DFT-PBE gives cobalt nickel silicide (CoNi₄Si₁₀) in Immm, no. 71 (uniaxial [001] strain of +3%) a volume per atom of 13.4 Å³/atom.